crystal; system; theory; remark; cation layer 1–2 spacing change vs. bulk (layer 1 at surface, avg. of both sides) [%]
vacuum-separated ZrO2 (001) slab containing 2 cation layers and constructed from the monoclinic structure (space group P21/c); O → 2 F substitution, 2 per 27 Å² on each side; r2SCAN+rVV10; not checked against measurements; 1.2
free-standing (001) slab of tetragonal (P42/nmc) HfO2 with 2 cation layers; (a, b, c) = (3.6, 3.6, 5.2) Å for indexing, 2:1 F-for-O exchange on both faces, 2 O replaced per face per 25 Å² cell; r2SCAN+rVV10; "not checked against measurements; the film left that phase as it relaxed, and what it became depends on the search"; 4.6